Computed values

Formula; Space group; Method; Result
orthorhombic Sc6Ge5; #72; r2SCAN meta-GGA; volumetric mass density 4.85 g cm⁻³
CuTa2O6; P-1; r2SCAN+U; "absolute value of the nuclear quadrupole coupling constant of tantalum 1704 MHz; frequency of the uppermost Ta NQR line 340 MHz"